* orthorhombic SrCu2O3 (Cmmm, orthorhombic), (101) surface plane, SrCu2O3-terminated, with SrCu2O3 beneath, from the bulk band edges: DFT-HSE06 ionization potential 4.76 eV
* monoclinic HgCdSe2 (Cm, monoclinic), (010) surface plane, HgCdSe2-terminated, with HgCdSe2 beneath: r2SCAN+rVV10 mean tensile surface stress (τ_11 + τ_22)/2 0.3 N/m
* rhombohedral MoF3 (R-3c, rhombohedral), (01-12) surface plane, terminated by a half-occupied layer of F, with F and Mo beneath: r2SCAN+U μ_loc (topmost Mo atoms) 1.71 μ_B
* monoclinic PdTe2O5 (C2/c, monoclinic), (100) surface plane, Te-terminated, with 2 O beneath, from the bulk band edges: r2SCAN+rVV10 EA 3.77 eV
* rhombohedral Cd4SeS3 (R3m, rhombohedral), F atom occupying a S lattice site (F_S), Wyckoff site 3a, x = 0, y = 0, z = 0.56: r2SCAN+rVV10 with HSE06 band edges (0/1+) thermodynamic transition level above the valence band edge 1.69 eV, (0/1+) thermodynamic transition level below the conduction band edge 0.02 eV, (1-/0) thermodynamic transition level above the valence band edge 1.69 eV, (1-/0) thermodynamic transition level below the conduction band edge 0.02 eV
* cubic Ca3AsN, (210) surface plane, Ca2N-terminated, with CaAs beneath and, on the other side, CaAs-terminated, with Ca2N beneath: DFT-r2SCAN averaged surface energy E_surf 1.13 J/m2, isotropic part of the mean tensile surface stress 0.7 N/m
* BiSb3Te6 (Cm), Te on Bi's site: r2SCAN+rVV10 with HSE06 band edges (0/1+) thermodynamic transition level above the valence band edge 0.42 eV, (0/1+) thermodynamic transition level below the conduction band edge 0.10 eV
* Sc0.25Gd0.75AlO3 (Pnma, orthorhombic), statistically disordered mixed crystal: DFT-r2SCAN V/N 10.2 Å³ per atom
* Bi2Al4O9 (Pbam), F on O's site, site 4g at 0.14 0.07 0, in the growth that favours it most: r2SCAN with HSE06 band edges (remark: further charges may be stable) formation energy (charge +1, Fermi level at VBM) -1.90 eV, formation energy (charge 0, Fermi level at VBM) 1.64 eV, formation energy (charge -1, Fermi level at VBM) 5.97 eV
* monoclinic Y2ZnO4 (C2/m, monoclinic), Li atom occupying a Zn lattice site (Li_Zn): r2SCAN with HSE06 band edges zero-phonon line energy E_ZPL for capture of an electron by the defect with charge 0 3.63 eV, lattice reorganization energy λ (e⁻ capture, initial q = 0) 1.30 eV, mean energy of the phonons coupled to electron capture by a center of charge 0 52 meV, Huang–Rhys factor (lower bound) for electron capture in the 0 charge state 24.8, classical energy barrier to non-radiative electron capture by the defect in charge state 0 1.05 eV, peak emission energy E_em for electron capture at charge 0 (if radiative) 2.33 eV
* ZnTe, Sb atom occupying a Te lattice site (Sb_Te): DFT-HSE06 PL band width W(300 K) for electron capture by the 0 state 0.24 eV
* α-SrCN2 (Pnma, orthorhombic), native Sr interstitial (Sr_i), defect formation energy minimized over growth conditions: r2SCAN with HSE06 band edges (remark: further charges may be stable) formation energy (charge +2, Fermi level at VBM) -3.66 eV, formation energy (charge +1, Fermi level at VBM) -0.56 eV, formation energy (charge 0, Fermi level at VBM) 2.81 eV